Task: estimate the rev-vdW-DF2 result for the reaction SiH3N(CH3)2* → SiH2N(CH3)2* + H* on Si-terminated TiSi(210) (axes b < c < a) (remark: this method missed its lab check).
Answer: activation barrier from the adsorbed reactant 0.08 eV and energy of the transition state relative to the gas-phase reactant -1.57 eV

Task: estimate the rev-vdW-DF2 result for MoOCl4 adsorbed on bare β-Mo2N(001) (coverage 0.69 per nm², intact) (remark: the same calculation in r2SCAN+rVV10 missed its lab check; the surface is metastable, as it has a lower form).
Answer: adsorption energy (negative if bound) -6.05 eV

Q: What does PBEsol ΔSCF on HSE06 geometries give for an O atom (bonded to 1 H at 0.99 Å, 1 Ga at 1.96 Å and 1 Zn at 2.21 Å; bonded to the added H; 4.0 Å into the amorphous InGa3Zn2O8 from the interface) at W on Ga's site with added H (charge +3; spin moment 1 μB; 2.7 Å into the amorphous InGa3Zn2O8 from the interface) in a stack of amorphous Al2O3 on amorphous InGa3Zn2O8 (remark: atoms' shifts narrowly missed their lab check; one small model of the interface; the mean of any spin-split line; includes a wider rearrangement of the stack; a lower structure may be missing)?
A: The core-level O 1s binding-energy shift (relative to the mean line inside the amorphous InGa3Zn2O8 without the defect) is 1.53 eV.

Task: estimate the r2SCAN+rVV10 result for MeNH2 adsorbed on β-Si3N4(0001) with 6.0 NH2 and 6.0 NH per nm² (coverage 0.67 per nm², intact) (remark: not checked against measurements).
Answer: adsorption energy (negative if bound) -0.35 eV

Q: What does DFT (r2SCAN) give for a Ga atom (bonded to 4 O; 3.96 Å from the defect) at interstitial H (charge -1; as H on metal; nearest metals In at 1.7 Å, Zn at 3.0 Å, Ga at 3.2 Å, Zn at 3.4 Å and Zn at 3.5 Å) in non-crystalline InGaZnO4 formed by cooling at 270 kelvin per picosecond (remark: not checked against measurements; a learned potential made the glass; usually not the lowest form at this charge; without the cell's charged background, about 0.2 eV higher per unit of positive charge; with the core hole its sign may differ)?
A: The initial-state Ga 1s binding-energy shift (relative to its element's mean in the defect-free film) is -0.17 eV and the initial-state Ga 1s binding-energy shift (relative to the same atom without the defect) is -0.20 eV.

Task: estimate the HSE06-D3(BJ) on r2SCAN+rVV10 geometries result for a bilayer of WSSe (S-W-Se from the bottom) on MoSSe (Se-Mo-S from the bottom) midway between AbA BcB and AbA CaC stacking (stacking order: bottom → top, anions: uppercase, in-plane lattices: strained to match) (remark: not checked against measurements).
Answer: electrostatic potential step (vacuum above minus below) -11.3 mV

Task: estimate the optB88-vdW//rev-vdW-DF2 result for Hf(MeCp)(NH2) adsorbed on Hf/N-terminated HfN(100) (remark: the same calculation in rev-vdW-DF2 missed its lab check; the program warned about an electronic state).
Answer: formation energy (against Hf(s), CH4(g), NH3(g) and H2(g)) 3.08 eV

Task: estimate the optB88-vdW//rev-vdW-DF2 result for H elimination from cyclo[CH2CH2CH2CH2CH2]* to give cyclo[CH2CH2CH2CH2CH]* + H* on the Si-terminated (011) face of RhSi in the MnP structure (b < a < c) (remark: not checked against measurements).
Answer: reaction energy (each species adsorbed separately) -0.33 eV